Within r²SCAN, monoclinic ordered Ta0.5Nb0.5Cl4 in C2 (remark: doubtful: it includes the strain energy of another functional's geometry) is found to have a mixing energy relative to NbCl4 and TaCl4 in the C2/m structure of -2.871 meV atom⁻¹.